Simulation summary

When InScN2 (Pmm2, No. 25) (3 + 3 superlattice) is calculated with GGA-PBEsol (remark: doubtful), the εs is 12.8.
We ran GGA-PBEsol on BaCa2Mg (P4mm) and found that its a-axis lattice constant is 4.170 Å, its c is 9.155 Å, its density is 2.522 g cm⁻³, its average distance from each atom to its closest neighbor is 3.562 Å and its avg. distance from Ca to its 13 NNs is 3.904 Å.
We ran GGA-PBEsol on SnZr3 (P63/mmc, No. 194) and found that its density of states within about 0.4 eV of the Fermi energy is 0.953 states/eV per atom.
When Pb2AgMgLa4 (P4/mmm, No. 123) (1 + 1 superlattice) is calculated with revTPSS, the density of states within about 0.4 eV of the Fermi energy is 0.864 states/eV per atom.
When BiK2RbCs3As (P3m1, No. 156) (1 + 1 superlattice) is calculated with HSE06, the density is 3.609 g cm⁻³, the average distance from each atom to its closest neighbor is 3.682 Å, the a-axis lattice constant is 6.186 Å, the c is 11.75 Å, the avg. distance from Bi to its 11 NNs is 3.946 Å and the avg. distance from As to its 11 NNs is 3.871 Å.
We ran r²SCAN on In2Cd2AuRh (P4mm, No. 99) (3 + 3 superlattice) and found that its ΔEf is -0.24 eV per atom.
We ran GGA-PBEsol on Sr2MnZnO2Se2 (P3m1) (remark: doubtful: two programs disagree under PBEsol) and found that its threshold energy for strong absorption (10 per micrometer) is 3.171 eV.
We ran HSE06 on WMoCa2O8 (I-4, No. 82) (1 + 1 superlattice) and found that its ΔEf is -2.63 eV per atom.
We ran LDA on BSi2As (I-42d) (remark: doubtful: it includes the strain energy of another functional's geometry) and found that its ΔEf is -0.06 eV per atom.
We ran PET-MAD-S 1.6 (machine-learned potential) on MoWAg2CuAl3 (P4mm) (1 + 1 superlattice) and found that its C44 is 40.13 GPa, its largest normal-mode wavenumber at the simulation cell's Brillouin-zone center is 383.0 cm^-1, its Poisson's ratio (Voigt–Reuss–Hill average) is 0.343, its longitudinal sound velocity vl (polycrystalline) is 5.055 km s⁻¹, its transverse elastic wave velocity in the polycrystal is 2.471 km s⁻¹ and its θD from elastic constants is 333.6 K.
When SnSiO4 (Cmmm) is calculated with HSE06, the a-axis lattice constant is 6.242 Å, the b-axis length is 6.416 Å, the c is 2.937 Å, the density is 5.951 g cm⁻³, the average distance from each atom to its closest neighbor is 1.830 Å and the avg. distance from Si to its 6 NNs is 1.823 Å.
We ran r²SCAN on Sc2NiPd (P4/mmm) (1 + 1 superlattice) and found that its density of states within about 0.4 eV of the Fermi energy is 0.629 states/eV per atom.